Computed values

SOGGA predicts that UAuSb₂ (P4/nmm, no. 129) (+3% biaxial strain in the (001) plane, other dimensions held) has a N(E) within ~0.4 eV of E_F of 1.733 states/eV per atom and a maximum atom-resolved spin moment of 2.292 Bohr magnetons.

HSE06 hybrid DFT predicts that Sn₆S₅ (C2/m, no. 12) has a N(E) within ~0.4 eV of E_F of 0.236 states/eV per atom.

r2SCAN meta-GGA predicts that Au₃Ag₂Zn (Cmmm, no. 65) (-1.5% uniaxial strain along [100], other dimensions held) has a N(E) within ~0.4 eV of E_F of 0.260 states/eV per atom, an elastic strain energy of 1.765 meV atom⁻¹ and a uniaxial stress (+ tensile, − compressive) of -2.199 GPa.

r2SCAN meta-GGA predicts that TaMo₃Se₆Te₂ (Cm, no. 8) (+1% uniaxial strain along [100]) has a N(E) within ~0.4 eV of E_F of 0.372 states/eV per atom.